Formula, System, Functional, Remark, Result
gas-phase reaction Ni(triaz)2 → Ni(triaz) + triaz, "triaz: 1,3-diisopropyltriazenido", ωB97M-V//PBE0-D3(BJ), not checked against measurements; a ground state's spin is unsure, BDE_298 331.9 kJ mol⁻¹; Gibbs energy change on reaction at 298 K and 1 bar 261 kJ mol⁻¹; Gibbs energy change on reaction at 500 K and 1 bar 212 kJ mol⁻¹; Gibbs energy change on reaction at 700 K and 1 bar 163 kJ mol⁻¹
CH3OH adsorbed on the Ni/Si-terminated NiSi(111) surface, -, detailed balance with unit sticking on rev-vdW-DF2, this method missed its lab check on binding energies, log10 of the thermal desorption rate constant k_des in s⁻¹ at 200 °C 8.2; log10 of the thermal desorption rate constant k_des in s⁻¹ at 300 °C 9.6; log10 of the thermal desorption rate constant k_des in s⁻¹ at 400 °C 10.5
amorphous In-Ga oxide (In:Ga = 1:1), "O atom (bonded to 2 In and 1 Ga; 3.74 Å from the defect) at interstitial H (charge -1; as a hydroxyl; nearest metals Ga at 2.5 Å, In at 2.7 Å, Ga at 2.8 Å, In at 3.1 Å and Ga at 3.3 Å)", r2SCAN meta-GGA, "such values missed their lab check; a learned potential made the glass; it may ionize in a larger cell; metals trap two of the electrons, and in HSE06 such forms are almost never as stable as charge +1; includes a lasting rearrangement of the glass", ¹⁷O NMR quadrupolar coupling parameter C_Q 5.35 MHz; EFG tensor asymmetry 0.20
amorphous 1:3:2 indium-gallium-zinc oxide, "Ga atom (bonded to 5 O; 3.66 Å from the defect) at an O vacancy holding one H (charge -1; as H on metal; the missing O was bonded to 3 Ga and 1 Zn; nearest metals Ga at 2.0 Å, Ga at 2.2 Å, Ga at 2.4 Å, Zn at 2.4 Å and Ga at 3.0 Å)", LAK on r2SCAN geometries, "such values missed their lab check; a learned potential made the glass; it may ionize in a larger cell; metals trap two of the electrons, and in HSE06 such forms are almost never as stable as charge +1; includes a lasting rearrangement of the glass", ⁷¹Ga quadrupole coupling constant (C_Q) -9.9 MHz
(111) face of bare iridium, "ordered monolayer of the phosphonic acid C12H27O3P (R-PO(OH)2 → RPO3H* + ½ H2, R = dodecyl), coverage 5.24 molecules nm⁻², 1 per surface cell", rev-vdW-DF2, not checked against measurements; a thicker slab probably binds a little more strongly, "grafting energy per molecule from the vapour onto the ungrafted surface (favourable when negative) -2.12 eV; areal reaction energy ΔE/A (uncoated surface and gas as reference, ΔE < 0 favorable) -11.1 eV/nm²"
pristine surface of amorphous InGaZnO4, "N atom (bonded to 2 C and Sn, and to Ga of the surface) of intact adsorbed Sn(NMe2)4, at a coverage of 0.86/nm²", r2SCAN+rVV10, "one small patch, and a learned potential made the glass", d_min(N–C) 1.47 Å; length of the longest nitrogen–carbon bond 1.48 Å; internuclear distance of the nitrogen-tin bond 2.25 Å; N–Ga(surf) bond length 2.05 Å; height above the topmost non-hydrogen atom of the adsorbate-free surface 0.0 Å
bare tungsten(110), "reaction HfCp(NMe2)3 → Hf(C5H5)(NMe2)2* + NMe2* (HfCp(NMe2)3 = (cyclopentadienyl)tris(dimethylamido)hafnium) at a full inhibitor layer of methanethiol (bound by MeSH → CH3S* + ½ H2; 8.1 per nm²), supercell area 1.48 nm², p_gas = 10 Pa", transition-state theory on optB88-vdW//r2SCAN+rVV10, "not checked against measurements; a surface atom is drawn up, over an unknown barrier; from a constrained structure, not a true saddle; with estimated vibrations", "log10 of the first-order rate constant for reaction of the adsorbed species, in s⁻¹, at 250 °C -47.0"
the reaction cyclo[C(CH3)CH2CH2CH2CH]* → cyclo[C(CH3)CH2CH2CHCH]* + H* on Ru(0001), -, RPBE//rev-vdW-DF2, "the reactant is unbound in this method, so this means little", activation energy (E_a) relative to the adsorbed reactant state 0.29 eV
amorphous 5:1:6 indium-gallium-zinc oxide, "O atom (bonded to 1 In and 3 Zn; 2.90 Å from the defect) at an O vacancy (charge +2; the missing O was bonded to 2 In and 2 Zn; nearest metals Zn at 2.3 Å, In at 2.4 Å, Zn at 2.5 Å, In at 2.6 Å and Zn at 3.0 Å)", HSE06 on r2SCAN geometries, such values missed their lab check; a learned potential made the glass, ¹⁷O NMR quadrupolar coupling parameter C_Q 1.79 MHz
MoF6* + H* → MoF5* + HF* over Mo(321) at an H precoverage of 10.8 per nm², slab area 1.11 × 10⁻¹⁴ cm² per cell, RPBE//rev-vdW-DF2, "an adsorbed state may be short-lived; a ligand has nearly left the adsorbed molecule; the barrier may be too low, as DFT didn't follow the whole path; only an estimate, as no saddle converged", activation energy relative to the separately adsorbed reactants 1.53 eV
gaseous MoS2, name: molybdenum disulfide, binary-encounter-Bethe (BEB) theory on Hartree-Fock orbitals with an ωB97M-V threshold, not checked against measurements; its ionization threshold is unsure; Hartree-Fock's electronic state may differ from DFT's, Maxwell-averaged electron ionisation rate coefficient ⟨σv⟩ at T_e = 2 eV 6.5e-16 m³/s; Maxwell-averaged electron ionisation rate coefficient ⟨σv⟩ at T_e = 3 eV 4.4e-15 m³/s; Maxwell-averaged electron ionisation rate coefficient ⟨σv⟩ at T_e = 5 eV 2.4e-14 m³/s; Maxwell-averaged electron ionisation rate coefficient ⟨σv⟩ at T_e = 10 eV 1e-13 m³/s
"freestanding (001)-oriented ZrO2 thin film 6 cation layers thick, cut from the ferroelectric orthorhombic Pca2_1 phase", "1 by 2 cell, polar axis c, positive face takes up 1 OH⁻ and negative face an equal number of H⁺ per 53 Å² cell", LDA on r2SCAN+rVV10 geometries, "not checked against measurements; includes the effect of the field from its faces' net charge; rough, as the bare film leaves this phase", "total-energy change per pair of compensating surface charges, relative to the bare film, with H2O consumed (negative if favored) -2.440 eV"
polar dissociation of an isolated GaHF molecule to GaF⁺ and H⁻ by electron impact, -, CCSD(T)//ωB97X-D3(BJ), not checked against measurements, thermochemical threshold at 0 K 10.71 eV
P2* -> 2 P* on Si-terminated CoSi2(111), -, optB88-vdW//rev-vdW-DF2, the same calculation in rev-vdW-DF2 missed its lab check; the saddle has no imaginary mode on a rigid slab, activation energy (E_a) relative to the adsorbed reactant state 0.32 eV
reaction SiF* + H* → HF* + Si* on Si-terminated hexagonal MoSi2(10-11), -, rev-vdW-DF2, this method missed its lab check, activation energy relative to the separately adsorbed reactants 1.96 eV
pair of neutral Ge and In atoms in vacuum, "lowest electronic state located, positive if the negative end points away from In", scalar-relativistic r2SCAN, the basis may hold a barely bound electron too tightly, electric dipole moment μ(r = 0.45 Å) -0.56 D